cubic magnesium technetium oxide (Mg6TcO8) (#225), transition: Néel; HSE06 fit to orders, Monte Carlo; antiferromagnetic ordering temperature T_N by HSE06 total-energy mapping 4 K
orthorhombic ruthenium iridium oxide (Ru2IrO7) (#62); r2SCAN+rVV10; mass density 7.99 g/cc; energy relative to the most stable decomposition products 12 meV atom⁻¹; cohesive energy E_c 5.14 eV/atom; DOS at the Fermi level 0.23 per eV per atom
cubic Sc-Fe-Rh compound ScFe3Rh4 (#229), double counting: fixed, bands: r2scan, kelvin: 600; r2SCAN+DMFT at 600 K with a fixed double counting, paramagnetic; gap in the paramagnetic DMFT spectral function 0.0 eV; largest long-lived local moment along one axis in paramagnetic DMFT 2.80 μB; maximum root-mean-square z component of the instantaneous local moment in DMFT 2.96 μB
monoclinic cobalt silicide (CoSi) (#14); DFT-r2SCAN; magnetization M 0.00 μB per atom